## α-cristobalite SiO₂(101) at a single-silanol coverage of 4.9 groups/nm², etch step (*O)SiF(CH3)2 + H2O(g) → *OH + SiF(CH3)2(OH)(g) (H2O breaking the last Si-O back bond), 1.63 nm² supercell
HSE06-D3(BJ)//r2SCAN+rVV10 results
calculated gap of the thin slab with its surface states (before the step): 7.30 eV
highest occupied level of the slab (before the step, relative to vacuum): -8.40 eV
lowest unoccupied level of the slab (before the step, relative to vacuum): -1.10 eV
calculated gap of the thin slab with its surface states (at the transition state): 6.66 eV
calculated gap of the thin slab with its surface states (after the step, with any gaseous product gone): 7.76 eV
highest occupied level of the slab (after the step, with any gaseous product gone, relative to vacuum): -9.22 eV

## Si0.5Ge0.5(100)-(2×1), with one F on each dimer atom, etch step F2(g) → F (on a further Si) + F (on the site's neighbour Ge and a further Ge), with the surface's Ge-Ge parted (the first reaction of F2 near the Si-Ge back bond of (*Ge)2(*GeF)SiF), at a site with one Si that starts bonded to F at 1.59, Ge at 2.38, Ge at 2.39 and Ge at 2.46 Å, 1.22 nm² cell
HSE06-D3(BJ)//r2SCAN+rVV10 results
remark: its k-points omit Γ, so the gap may be too wide; one random arrangement of the alloy
calculated gap of the thin slab with its surface states (before the step): 1.82 eV
highest occupied level of the slab (before the step, relative to vacuum): -7.38 eV
lowest unoccupied level of the slab (before the step, relative to vacuum): -5.55 eV
calculated gap of the thin slab with its surface states (at the transition state): 1.42 eV
calculated gap of the thin slab with its surface states (with the products adsorbed): 1.83 eV

## α-Al₂O₃(0001) bearing 15.3 bridging OH per nm² (hydroxylated), reaction O-H* + O-Ga(OH)2* → (O)2Ga(OH)* + H2O (condensation; following O-H* + GaMe3 → O-GaMe2* + CH4 and then O-GaMe2* + H2O → O-GaMe(OH)* + CH4 and then O-GaMe(OH)* + H2O → O-Ga(OH)2* + CH4; the grafted Ga is bonded to one O and one OH of the surface), 1.37 nm² surface cell
HSE06-D3(BJ)//r2SCAN+rVV10 results
calculated gap of the thin slab with its surface states (before the step): 5.60 eV
highest occupied level of the slab (before the step, relative to vacuum): -6.51 eV
lowest unoccupied level of the slab (before the step, relative to vacuum): -0.91 eV
calculated gap of the thin slab with its surface states (at the transition state): 5.95 eV
calculated gap of the thin slab with its surface states (after the step, with any gaseous product gone): 5.77 eV
highest occupied level of the slab (after the step, with any gaseous product gone, relative to vacuum): -6.81 eV

## β-Si₃N₄(0001) with respective NH₂ and NH surface densities of 6.0 and 6.0 nm⁻², reaction N-Ti(NMe2)3* + N2H4 → N-Ti(NMe2)2(NHNH2)* + HNMe2 (co-reactant's ligand exchange; following N-H* + Ti(NMe2)4 → N-Ti(NMe2)3* + HNMe2; the grafted Ti is bonded to one NH of the surface), 1.50 nm² surface cell
HSE06-D3(BJ)//r2SCAN+rVV10 results
calculated gap of the thin slab with its surface states (before the step): 3.93 eV
highest occupied level of the slab (before the step, relative to vacuum): -4.83 eV
lowest unoccupied level of the slab (before the step, relative to vacuum): -0.89 eV
calculated gap of the thin slab with its surface states (at the transition state): 3.58 eV
calculated gap of the thin slab with its surface states (after the step, with any gaseous product gone): 3.96 eV
highest occupied level of the slab (after the step, with any gaseous product gone, relative to vacuum): -4.90 eV

## Si(100)-(2×1), with one OH and one H on each dimer, and every OH on the same side of the row, reaction O-H* + Ti(NMe2)4 → O-Ti(NMe2)3* + HNMe2 (first ligand exchange), 1.18 nm² cell
HSE06-D3(BJ)//r2SCAN+rVV10 results
remark: its k-points omit Γ, so the gap may be too wide
calculated gap of the thin slab with its surface states (before the step): 1.99 eV
highest occupied level of the slab (before the step, relative to vacuum): -5.25 eV
lowest unoccupied level of the slab (before the step, relative to vacuum): -3.26 eV
calculated gap of the thin slab with its surface states (at the transition state): 2.00 eV
calculated gap of the thin slab with its surface states (after the step, with any gaseous product gone): 1.99 eV
highest occupied level of the slab (after the step, with any gaseous product gone, relative to vacuum): -4.63 eV